Computed values

Fe-Co compound Fe₃Co₂ (Fmmm) | EAM (force field) | min. optical phonon freq. at Γ (imag. as negative): 40.98 1/cm
BiSbSeTe₂ (R3m) | PET-MAD-S 1.6+D3(BJ) (machine-learned potential) | min. optical phonon freq. at Γ (imag. as negative): 45.30 1/cm
magnesium titanium oxide (MgTiO₃) (C2/m) | rigid-ion Morse (force field) (remark: doubtful: it relaxed to a cell whose proportions differ from the given one's by over 8%) | min. optical phonon freq. at Γ (imag. as negative): 122.3 1/cm
BiTlSeTe (R3m) | PBEsol | min. optical phonon freq. at Γ (imag. as negative): 47.43 1/cm
BaCa2F6 (Immm) | PET-MAD-S 1.6 (machine-learned potential) | min. optical phonon freq. at Γ (imag. as negative): 110.4 1/cm
Hf3CN2 (Immm) | PET-MAD-S 1.6 (machine-learned potential) | min. optical phonon freq. at Γ (imag. as negative): 120.7 1/cm
W3Ge2Si4 (C2/m) | PET-MAD-S 1.6 (machine-learned potential) | min. optical phonon freq. at Γ (imag. as negative): 134.4 1/cm
tantalum niobium silicide (Ta₂NbSi₆) (C222) | SevenNet-0 (machine-learned potential) | min. optical phonon freq. at Γ (imag. as negative): 84.57 1/cm
Ni-Cu compound Ni₂Cu₅ (C2/m) | MACE-MPA-0 (machine-learned potential) | min. optical phonon freq. at Γ (imag. as negative): 108.9 1/cm
Zn4S2SeTe (Cm) | PET-MAD-S 1.6+D3(BJ) (machine-learned potential) | min. optical phonon freq. at Γ (imag. as negative): 55.60 1/cm
WNbGe₂Si₂ (C2/m) | PET-MAD-S 1.6 (machine-learned potential) | min. optical phonon freq. at Γ (imag. as negative): 154.2 1/cm
ordered Ba₀.₈Sr₀.₂ (I4/m) | PET-MAD-S 1.6 (machine-learned potential) | min. optical phonon freq. at Γ (imag. as negative): 40.60 1/cm